crystal & symmetry & case & experiment & method & remark & result \\
\hline
6H-zinc(II) sulfide (10$\bar{1}$0) & - & 10.9 Å thick layer & - & DFT (PBEsol) & - & surface energy 0.9 J/m2 \\
MoW$_{2}$ (001) & Fmmm & 13.4 Å thick layer & - & r2SCAN meta-GGA & - & work function 4.8 eV \\
WIrO4 & P21/c & - & - & DFT (PBEsol) & - & shortest distance between two atoms 1.934 Å \\
wurtzite AlP & P63mc & (10-10) surface, 13.4 Å film & bulk AlP (zincblende, F-43m): band gap 2.45 eV (298 K, indirect) & HSE06@PBE & - & theoretical band gap 2.5 eV \\
O$_{4}$Sn$_{3}$Zn & Pmm2 & 2D sheet, number of layers: 1 & - & DFT-LDA & doubtful: it relaxed to a cell whose proportions differ from the given one's by over 8% & formation energy -1.3 eV/atom \\
ordered Cd$_{0.5}$Hg$_{0.5}$S (11$\bar{2}$0) & P3m1 & 6.2 Å thick layer & - & HSE06@PBE & - & electron affinity 4.0 eV \\
rock-salt ScN & Fm-3m & neutral Sc vacancy, 32-atom cell & - & r2SCAN meta-GGA & doubtful: the moment doesn't fit the electron count, so bands are partly filled on this k-mesh & net spin moment of the cell 1.519 μB; largest spin moment on one atom 0.168 μB \\
Zn2SSe & P-4m2 & - & - & DFT (PBEsol) & - & lattice constant a 3.886 Å; lattice constant c 5.495 Å; density 4.840 g/cm³; mean distance to the nearest neighbour 2.359 Å; mean distance from Zn to its 4 nearest neighbours 2.380 Å \\